Calculated properties

TaYSrBaO6 (R3)
functional: r²SCAN
volume: 14.6 Å³ per atom

ZrTi3Mn6Co2 (P3m1), (01-11) surface
functional: r²SCAN
surface energy: 2.16 J/m²

Ru2GaInO6 (R32)
functional: r²SCAN
volume: 11.0 Å³ per atom

Al2GaIn3Zn6S15(11-21) (P31m)
functional: r2SCAN+rVV10
remark: perhaps lowered by a distortion
surface energy: 0.63 J/m²

SnZrNiO6 (P-1)
functional: r2SCAN+U+rVV10
density: 5.72 g/cm³
energy above competing phases: 159 meV/atom

Ba2La2NiAs4 (P21/c)
functional: r²SCAN
formation energy: -1.32 eV per atom

MoS3 (molybdenum(VI) sulfide) (P-1)
functional: r²SCAN
theoretical least direct gap: 1.50 eV

WRhYO6 (P21)
functional: r²SCAN
density: 7.09 g/cm³
energy above competing phases: 44 meV/atom
cohesive energy: 6.23 eV/atom